First-principles data

hexagonal CuSnO2 (copper tin oxide) in P63/mmc | DFT (PBEsol) (remark: doubtful: two programs disagree under PBEsol) | highest spin moment of any atom: 0.652 μB
Mn2RuC6P6 in P-31m | LAK (remark: not the ground state) | highest spin moment of any atom: 4.225 μB
tetragonal MnFr2I2Cl4 in I4/mmm, ε_biax = +1% in the (001) plane, all other strains zero | TASK | highest spin moment of any atom: 3.646 μB
MnSnF6 in P-1, on the lattice of CuSnF6 | DFT (r2SCAN) | highest spin moment of any atom: 4.388 μB